According to AM05, H4CoO2BrCl (space group Cm) (spins alternating (010) planes) (remark: doubtful: it includes the strain energy of another functional's geometry) has an E − E(FM start) of -5.95 meV per Co atom.
According to MS2, NbWO4 (space group I-4m2) (remark: doubtful: it includes the strain energy of another functional's geometry) has a formation energy per atom of -2.15 eV atom⁻¹.